## polar orthorhombic (Pca21) Hf0.5Zr0.5O2 with Ge on 3.12% of the cation sites and uncompensated vacancies on 1.56% of the O sites, stress-free, one quasi-random Zr16Hf15GeO63 cell, uniform polarization reversal with oxygen crossing the cation planes, through Pbcm
DFT-r2SCAN results
remark: not checked against measurements
ΔEsw (switching barrier): 156.0 meV per formula unit
ΔE(reversed − initial), same dopant site occupancy: 1.3 meV per formula unit
c-axis spontaneous polarization, half the polarization change on switching: 70.5 μC cm⁻²

## polar orthorhombic (Pca21) HfO2 with Ce on 12.5% of the cation sites, with the dopants filling adjacent cation planes in turn, normal to the polar phase's a axis, stress-free, Hf28Ce4O64 cell, uniform polarization reversal with oxygen crossing the cation planes, through Pbcm
DFT-PBEsol results
remark: not checked against measurements
ΔEsw (switching barrier): 160.7 meV per formula unit
ΔE(reversed − initial), same dopant site occupancy: 0.0 meV per formula unit
c-axis spontaneous polarization, half the polarization change on switching: 69.2 μC cm⁻²

## (101̄0) surface of AlN with one NH₂ group bound to each outermost aluminum atom and one hydrogen atom to each outermost nitrogen atom, C atom (in C2H7AlN; bonded to 3 H and C) of the adsorbed product of the step N-AlEt2* + NH3 → N-AlEt(NH2)* + C2H6 (earlier: AlEt3 monomer binds at N-H and loses Et as C2H6), coverage 1.08 per nm²
r2SCAN on r2SCAN+rVV10 geometries results
remark: the product may have lower forms
C Bader charge (ground state): -0.01 e
Bader charge of C with the core hole (hole charge included): -1.07 e
core-hole-induced increase in the adsorbate's Bader electron count (overestimates CT): 0.12

## low quartz (SiO₂), oxygen–silicon divacancy (VO–VSi), net spin 0 μB at charge 0 and 1 μB at charge -1, in a metastable form at charge -1
DFT-HSE06 results
remark: a lower electronic state was found; one vibration describes it poorly; such values missed their lab check
dimensionless Huang–Rhys coupling constant S for the defect relaxing in charge state 0 from its charge -1 geometry: 79
effective phonon energy at charge 0, 0/-1 configuration coordinate: 37 meV
dimensionless Huang–Rhys coupling constant S for the defect relaxing in charge state -1 from its charge 0 geometry: 250
effective phonon energy at charge -1, 0/-1 configuration coordinate: 16 meV

## aqueous-phase scission of the silicon–oxygen bond in SiF₃-OSi(OSiH₃)₃ (a molecular model for SiO₂) by H₃PO₄, 3 further explicit waters, etchant at 1 mol/L, associative path
ωB97M-V/SMD//B3LYP-D4 results
remark: this method missed its lab check
ΔEel(separated reactants → product complex): -52.2 kJ/mol

## bixbyite In₂O₃ (Ia3̄, No. 206), chlorine substitutional on oxygen neighboring the oxygen vacancy (ClO–VO), in the lowest form on its migration path
DFT-HSE06 results
remark: a rival form or path lies close; not checked against measurements
minimum principal component of the elastic dipole tensor, charge state +3, Fermi level at the valence band maximum (positive for expansion): 10.6 eV
intermediate principal value of the elastic dipole tensor (positive = expansive) for charge state +3, Fermi level at the VBM: 17.5 eV
largest eigenvalue of the defect force-dipole tensor at charge +3, with the Fermi level at the valence band edge (positive when the defect expands the lattice): 21.4 eV

## Dy-doped rutile TiO₂ with 2 Dy replacing Ti and 1 O vacancy per 16 formula units, lowest arrangement found, stress-free, space group P1, the ideal rutile cell's axes a ≤ b, single domain at 0 K and fixed strain
r2SCAN+rVV10 with PBEsol's Born charges and ε∞ results
remark: this method missed its lab check; the rutile cell is partly reconstructed; the rutile cell can't hold a distortion that may lower it; the cell is polar, so this may be a frozen ferroelectric's response; undoped rutile TiO2 comes out much too soft
mean static relative permittivity: 83.7
zero-frequency relative permittivity along a: 67.8
total (electronic + ionic) dielectric constant along b: 62.6
static dielectric tensor component εcc: 121

## polar orthorhombic (Pca21) Hf0.5Zr0.5O2 with Tb on 12.5% of the cation sites and compensating vacancies on 3.12% of the O sites, stress-free, one quasi-random Hf14Zr14Tb4O62 cell, single domain, axis 1 the long one and 3 along the polarization as counted from fluorite
DFT (LDA) results
remark: not checked against measurements
C11: 352 GPa
C22: 389 GPa
C33: 390 GPa
C23: 142 GPa
C13: 134 GPa
C12: 160 GPa

## Lu-Ag-Pb compound LuAgPb (P6̄2m, No. 189), r2SCAN structure
HSE06 + Boltzmann transport with a constant mean free path results
remark: the same calculation in r2SCAN missed its lab check; so anisotropic that a polycrystal's value can lie far from the mean
low-field Hall coefficient R0 for H ∥ a at T = 295 K: -42.7 ×10⁻¹⁰ m³/C
weak-field ordinary Hall constant at 295 K for a c-axis field (positive if hole-like): 91.1 ×10⁻¹⁰ m³/C
direction-averaged ordinary low-field Hall coefficient RH at 295 K (negative for electrons): 1.92 ×10⁻¹⁰ m³/C

## clean (110) surface of tungsten, reaction MoCl5 → MoCl4* + Cl* at a full inhibitor layer of trimethylamine (bound by NMe3 → C3H8N* + ½ H2; 3.4 per nm²), less one molecule per cell,, 1.48 nm² cell, gas at 10 Pa
transition-state theory on r2SCAN+rVV10 results
remark: not checked against measurements; an unconfirmed saddle; other bonds change too; with estimated vibrations
log10(k_−1/s⁻¹) for the reverse step at 400 °C: 4.1

## gas-phase reaction Zn(SiH3)2 → Zn(SiH3) + SiH3
a collision-limit estimate on ωB97M-V//PBE0-D3(BJ) results
remark: not checked against measurements
upper bound on log10(k∞/s⁻¹) at 200 °C: -12.5
upper bound on log10(k∞/s⁻¹) at 300 °C: -7.1
upper bound on log10(k∞/s⁻¹) at 400 °C: -3.3

## 5-layer stack of WSe2 in AbA BcB AbA BcB CbC stacking, sites lettered from the bottom, anions in capitals
optB86b-vdW results
remark: not checked against measurements
vacuum-aligned VBM (upper-side vacuum): -5.071 eV
E_CBM w.r.t. the vacuum above the top surface: -3.988 eV

## clean TiN(100), reaction [CH3O]* + Ru(PhEt)(Et-chd) → [CH3O]Ru(PhEt)* + Et-chd (Ru(PhEt)(Et-chd) = (1-ethyl-1,4-cyclohexadiene)(ethylbenzene)ruthenium) at a full inhibitor layer of trimethoxy(propyl)silane (bound by Si(nPr)(OMe)3 → SiC5H13O2* + CH3O*; 1.7 per nm²), 1.78 nm² cell, gas at 10 Pa
transition-state theory on optB88-vdW//r2SCAN+rVV10 results
remark: not checked against measurements; a spectator ligand has slipped on or left its metal; from a constrained structure, not a true saddle; its electronic state is in doubt; with estimated vibrations
Arrhenius activation energy Ea with the adsorbed state as initial state, T = 250 °C: 2.38 eV
common logarithm of the forward reaction rate coefficient (per second, from the adsorbed state) at 250 °C: -9.0

## non-crystalline HfO₂ with 6.7 surface OH groups per square nanometer, reaction O-H* + Hf(NMe2)4 → O-Hf(NMe2)3* + HNMe2 (Hf(NMe2)4 = tetrakis(dimethylamido)hafnium) at a full inhibitor layer of methoxytrimethylsilane (bound by SiMe3(OMe) + H* → SiC3H9* + CH4O; 2.5 per nm²), less one molecule per cell,, 1.19 nm² cell, gas at 10 Pa
transition-state theory on ωB97M-V//r2SCAN+rVV10 results
remark: not checked against measurements; from a constrained structure, not a true saddle; one patch of a glass that a learned potential made; with estimated vibrations
base-10 logarithm of the per-site net rate in s⁻¹ at 150 °C, assuming no competing reactions: 4.1
base-10 logarithm of the per-site net rate in s⁻¹ at 250 °C, assuming no competing reactions: 4.1
base-10 logarithm of the per-site net rate in s⁻¹ at 350 °C, assuming no competing reactions: 4.0

## gas-phase ion-pair formation e⁻ + InMe2(iBu) → InMe(iBu)⁺ + CH3⁻ + e⁻
r2SCAN-D4//ωB97X-D3(BJ) results
remark: not checked against measurements
Eth (thermochemical, 0 K): 8.15 eV

## atomic hydrogen on the bare Cu(111) surface, coverage 1.14 per nm²
rev-vdW-DF2 results
shortest H_ads–Cu_surf bond distance: 1.74 angstrom

## amorphous In-Ga oxide (In:Ga = 3:1), H atom (neighbours Ga at 1.57 Å (which has 3 O); nearest O at 2.71 and 2.86 Å) at an O vacancy holding one H (charge +1; as H on metal; the missing O was bonded to 2 In and 1 Ga; nearest metals Ga at 1.8 Å, In at 2.6 Å, In at 2.6 Å, Ga at 2.9 Å and In at 3.6 Å)
DFT-r2SCAN results
remark: such values missed their lab check, which had only other elements; a learned potential made the glass
²H quadrupole coupling constant C_Q: 0.071 MHz
EFG asymmetry parameter η: 0.14

## Si₃₆N₂₂C₂₈H₅₄ model of a-SiCN:H at 39 at% H, one Kr atom
PBE0-D3(BJ) on r2SCAN+rVV10 geometries results
remark: not checked against measurements; the glass is a bond-switching model
dissolution energy at the most favourable site (referenced to the free gas, negative for binding, 5-cell median): -0.26 eV

## reactant complex of the gas-phase ligand exchange Ru(CH3)Cp(CO)2 + AlH3 → RuHCp(CO)2 + AlH2(CH3), singlet
PW6B95-D3(BJ)//ωB97X-D3(BJ) results
remark: not checked against measurements
298 K enthalpy referenced to the isolated reactants: -31.1 kJ/mol

## butanal adsorbed on bare Cu2O(111), coverage 0.81 per nm², intact
r2SCAN+rVV10 results
shortest O_ads–Cu_surf bond distance: 1.87 angstrom
largest-magnitude change in C-C bond length on adsorption (signed): 0.030 angstrom
maximum change in C–O bond length upon adsorption: 0.027 angstrom
maximum change in C–H bond length upon adsorption: -0.014 angstrom

## α-AlF₃(011̄2) with one extra AlF₃ formula unit, ligand transfer F* + SiCl3(CH3) → Cl* + SiFCl2(CH3), which hands Cl to the added Al atom (originally bonded to 5 F), 1.92 nm² cell
RPBE//r2SCAN+rVV10 results
remark: not checked against measurements
adsorption energy before reaction (negative if bound): 0.32 eV
net reaction energy including product desorption, relative to the separated reactants: -0.15 eV
E(adsorbed products) − E(separated reactants): -0.21 eV
desorption energy of the gaseous reaction product: 0.06 eV

## an adlayer of atomic N on Si-terminated HfSi(210) (axes b < c < a), 1.07 nm² cell
harmonic free energies on RPBE//rev-vdW-DF2 results
remark: not checked against measurements; rough, and ignores reactions; a lower bound, as no denser layer was counted
equilibrium adlayer density at 200 °C in 10 Pa N₂: 7.5 per nm²

## zinc-blende AlAs (F-43m), Sr on Al's site
DD-RSH-CAM results
remark: not converged with the cell's size; this method missed its lab check
transition level ε(+/0) measured from the VBM: 0.54 eV
transition level ε(+/0) measured down from the CBM: 1.70 eV

## wurtzite GaN co-doped with Mg (8.33% of cation sites) and Si (8.33% of cation sites), stress-free, one quasi-random Ga40Mg4Si4N48 cell
DFT-HSE06 results
remark: not checked against measurements
square of the thickness-mode electromechanical coupling factor kt: 1.7 %

## Zr-substituted wurtzite Al₀.₇₅Sc₀.₂₅N (cation-site fraction 6.25%) with compensating cation vacancies (cation-site fraction 2.08%), (0001) film at -2% biaxial strain, one quasi-random Al32Sc12Zr3N48 cell
r2SCAN+rVV10 results
remark: not checked against measurements
ε⊥^S (static, E ⊥ c): 9.46
low-frequency dielectric constant for E ∥ c, clamped cell: 13.81

## adlayer of atomic O on Si-terminated PtSi(011) (axes b < a < c), 1.58 nm² cell
rev-vdW-DF2 results
remark: the surface itself rearranges; may be far too high, as forms that rebuild the surface were set aside
electron work function at a surface coverage of 7.6 nm⁻²: 6.53 eV
average Bader charge per adsorbate at a coverage of 7.6 nm⁻²: -1.48 e
electron work function at a surface coverage of 10.8 nm⁻²: 6.33 eV
average Bader charge per adsorbate at a coverage of 10.8 nm⁻²: -1.47 e

## non-crystalline Al₂O₃ with 7.2 surface OH groups per square nanometer, bis(cyclopentadienyl)dihydridomolybdenum adsorbed on a full inhibitor layer of bis(dimethylamino)dimethylsilane (bound by SiMe2(NMe2)2 + H* → SiC4H12N* + C2H7N; 1.8 per nm²), 1.11 nm² cell
optB88-vdW//r2SCAN+rVV10 results
remark: not checked against measurements; one patch of a glass that a learned potential made; the slab has a lower form
ΔE_ads for the molecularly adsorbed state (negative = stable): -0.78 eV

## rhenium segregated at the Mo(110)∥Si-terminated 3C-SiC(111) coincidence interface, substituting on the most open Mo site, one solute atom per 0.84 nm², matched at 6:5 surface cells, rotated by 19.5°, SiC strained by 2.3% and 0.2%
DFT-r2SCAN results
remark: not checked against measurements; an idealized interface, with no sites tried inside the SiC
energy change on moving the solute from a substitutional site in bulk Mo to the segregation site: 0.25 eV

## SiBr₂ adsorbate on the silicon-terminated (112) face of tetragonal-phase MoSi₂
RPBE//rev-vdW-DF2 results
remark: the same calculation in rev-vdW-DF2 missed its lab check on binding energies
harmonic-oscillator adsorption free energy at 10 Pa, 200 °C: -0.06 eV
harmonic-oscillator adsorption free energy at 10 Pa, 300 °C: 0.21 eV
harmonic-oscillator adsorption free energy at 10 Pa, 400 °C: 0.47 eV

## silicon (001) (clean, 2x1 reconstruction), band of the wag of PH2 bonded to Si (one mode per cell) at the reacting site after the step PH3(g) → PH2* + H* (at the two atoms of one dimer (bare Si and bare C)), 2.4 nm² cell
DFT-PBEsol results
remark: not checked against measurements; the product may have lower forms
out-of-plane IR intensity per cell: 0.0 km/mol

## hydroxylated monoclinic ZrO2(-111), with 4.5 bridging OH per nm², reaction Ru(tmm)(CO)3 → Ru(tmm)(CO)2* + CO (Ru(tmm)(CO)3 = tricarbonyl(trimethylenemethane)ruthenium) at a full inhibitor layer of trimethoxy(propyl)silane (bound by Si(nPr)(OMe)3 + H* → SiC5H13O2* + CH4O; 2.3 per nm²), 1.33 nm² cell, gas at 10 Pa
transition-state theory on r2SCAN+rVV10 results
remark: not checked against measurements; from a constrained structure, not a true saddle; with estimated vibrations
log₁₀ of the Arrhenius prefactor for the surface reaction starting from the adsorbed state, in s⁻¹, at 250 °C: 12.9
common logarithm of the forward reaction rate coefficient (per second, from the adsorbed state) at 250 °C: -40.1

## divacancy formed by removing two neighbouring Te atoms from the same plane of a free-standing 2H-WTe₂ monolayer
r2SCAN+rVV10 results
remark: not checked against measurements
formation energy in the neutral charge state (μ_Te from bulk Te): 4.84 eV